Simulation summary

amorphous In-Ga-Zn oxide (In:Ga:Zn = 1:3:6), Ga atom (bonded to 4 O at 1.78 to 1.88 Å), defect-free, quenched sample 2; r2SCAN meta-GGA (remark: such values missed their lab check; a learned potential made the glass); ⁷¹Ga quadrupolar coupling constant C_Q -19.3 MHz; η (EFG) 0.56
Ga2O3 with an amorphous structure, Ga atom (bonded to 5 O; 3.38 Å from the defect) at an O vacancy holding two H (charge 0; as two H on metals; the missing O was bonded to 3 Ga; nearest metals Ga at 1.8 Å, Ga at 1.8 Å, Ga at 2.5 Å, Ga at 3.1 Å and Ga at 3.5 Å); r2SCAN meta-GGA (remark: such values missed their lab check; a learned potential made the glass); ⁷¹Ga quadrupolar coupling constant C_Q -15.3 MHz; η (EFG) 0.48
amorphous indium-gallium oxide (1:2 In:Ga), Ga atom (bonded to 6 O at 1.92 to 2.14 Å), no defects, quench #1; r²SCAN with semicore states (remark: such values missed their lab check; a learned potential made the glass); ⁷¹Ga quadrupolar coupling constant C_Q -14.6 MHz
amorphous In-Ga oxide (In:Ga = 3:1), Ga atom (bonded to 4 O; 3.99 Å from the defect) at interstitial H (charge -1; as H on metal; nearest metals In at 1.8 Å, In at 2.1 Å, In at 3.1 Å, In at 3.5 Å and In at 3.7 Å); r2SCAN meta-GGA (remark: such values missed their lab check; a learned potential made the glass; usually not the lowest form at this charge); ⁷¹Ga quadrupolar coupling constant C_Q 17.5 MHz; η (EFG) 0.57
amorphous InGaZnO4, Ga atom (with a share of the trapped electrons; neighbours O at 1.89, 1.92, 1.95 and 1.96 Å; nearest metal In at 2.62 Å; 1.95 Å from the defect) at an O vacancy (charge 0; the missing O was bonded to 2 In and 2 Ga; nearest metals In at 1.6 Å, Ga at 2.0 Å, Ga at 2.4 Å, In at 2.6 Å and Zn at 2.9 Å); HSE06 on r²SCAN geometries (remark: such values missed their lab check; a learned potential made the glass); ⁷¹Ga quadrupolar coupling constant C_Q 32.0 MHz; η (EFG) 0.56
non-crystalline In–Ga–Zn oxide with [In]:[Ga]:[Zn] = 4:2:3, Ga atom (bonded to 4 O; 2.62 Å from the defect) at interstitial H (charge +1; as a hydroxyl; nearest metals Zn at 2.4 Å, Zn at 2.5 Å, Ga at 2.6 Å, In at 2.7 Å and In at 2.8 Å); HSE06 on r²SCAN geometries (remark: such values missed their lab check; a learned potential made the glass); ⁷¹Ga quadrupolar coupling constant C_Q 10.2 MHz
amorphous gallium-zinc oxide (5:1 Ga:Zn), Ga atom (bonded to 4 O at 1.82 to 1.88 Å) (the lower in coupling of 2 such), no defects, quench #1; r²SCAN with semicore states (remark: such values missed their lab check; a learned potential made the glass); ⁷¹Ga quadrupolar coupling constant C_Q 12.1 MHz
non-crystalline In–Ga–Zn oxide with [In]:[Ga]:[Zn] = 2:1:2, Ga atom (bonded to 5 O at 1.91 to 2.09 Å), no defects, quench #1; r²SCAN with semicore states (remark: such values missed their lab check; a learned potential made the glass); ⁷¹Ga quadrupolar coupling constant C_Q -17.0 MHz
amorphous indium-gallium oxide (1:1 In:Ga), Ga atom (bonded to 4 O at 1.83 to 1.90 Å) (the higher in coupling of 2 such), no defects, quench #3; r2SCAN meta-GGA (remark: such values missed their lab check; a learned potential made the glass); ⁷¹Ga quadrupolar coupling constant C_Q 17.3 MHz; η (EFG) 0.60
non-crystalline In–Ga–Zn oxide with [In]:[Ga]:[Zn] = 1:2:1, Ga atom (bonded to 4 O; 2.49 Å from the defect) at interstitial H (charge -1; as H on metal; nearest metals Zn at 1.7 Å, Ga at 1.9 Å, Ga at 2.5 Å, Ga at 2.8 Å and Zn at 3.1 Å); r2SCAN meta-GGA (remark: such values missed their lab check; a learned potential made the glass; usually not the lowest form at this charge; includes a lasting rearrangement of the glass); ⁷¹Ga quadrupolar coupling constant C_Q 26.5 MHz; η (EFG) 0.75
amorphous gallium-zinc oxide (2:1 Ga:Zn), Ga atom (bonded to 4 O; 2.42 Å from the defect) at an O vacancy (charge 0; the missing O was bonded to 3 Ga; nearest metals Ga at 1.6 Å, Ga at 1.7 Å, Ga at 2.4 Å, Ga at 2.8 Å and Zn at 3.1 Å); r2SCAN meta-GGA (remark: such values missed their lab check; a learned potential made the glass; includes a lasting rearrangement of the glass); ⁷¹Ga quadrupolar coupling constant C_Q -17.3 MHz; η (EFG) 0.61
amorphous indium-gallium oxide (2:1 In:Ga), Ga atom (neighbours O at 1.83, 1.85, 1.88 and 1.88 Å; nearest metal Ga at 2.87 Å; 2.8 Å from the defect) at interstitial H (charge +1; as a hydroxyl; nearest metals Ga at 2.4 Å, In at 2.7 Å, Ga at 2.8 Å, Ga at 3.0 Å and In at 3.2 Å); HSE06 on r²SCAN geometries (remark: such values missed their lab check; a learned potential made the glass); ⁷¹Ga quadrupolar coupling constant C_Q -15.2 MHz; η (EFG) 0.42
non-crystalline In–Ga–Zn oxide with [In]:[Ga]:[Zn] = 3:2:1, Ga atom (bonded to 4 O; 3.02 Å from the defect) at an O vacancy (charge +2; the missing O was bonded to 2 In and 1 Ga; nearest metals In at 2.0 Å, In at 2.4 Å, Ga at 2.6 Å, Ga at 3.0 Å and Ga at 3.4 Å); LAK on r²SCAN geometries (remark: such values missed their lab check; a learned potential made the glass); ⁷¹Ga quadrupolar coupling constant C_Q -12.0 MHz
non-crystalline In–Ga–Zn oxide with [In]:[Ga]:[Zn] = 1:4:1, Ga atom (bonded to 5 O; 3.49 Å from the defect) at an O vacancy holding one H (charge -1; as H on metal; the missing O was bonded to 1 In and 2 Ga; nearest metals Ga at 1.4 Å, In at 1.9 Å, Ga at 2.1 Å, In at 3.4 Å and Ga at 3.5 Å); r2SCAN meta-GGA (remark: such values missed their lab check; a learned potential made the glass; metals trap two of the electrons, and in HSE06 such forms are almost never as stable as charge +1); ⁷¹Ga quadrupolar coupling constant C_Q 10.8 MHz; η (EFG) 0.78
amorphous In-Ga-Zn oxide (In:Ga:Zn = 1:1:2), Ga atom (bonded to 4 O; 3.94 Å from the defect) at an O vacancy holding one H (charge +1; as H on metal; the missing O was bonded to 1 In and 2 Zn; nearest metals Zn at 1.8 Å, Zn at 1.9 Å, In at 2.8 Å, Zn at 2.8 Å and Zn at 3.3 Å); r2SCAN meta-GGA (remark: such values missed their lab check; a learned potential made the glass); ⁷¹Ga quadrupolar coupling constant C_Q 7.8 MHz; η (EFG) 0.21
amorphous gallium-zinc oxide (1:1 Ga:Zn), Ga atom (bonded to 4 O at 1.82 to 1.93 Å), no defects, quench #1; LAK on r²SCAN geometries (remark: such values missed their lab check; a learned potential made the glass); ⁷¹Ga quadrupolar coupling constant C_Q -23.1 MHz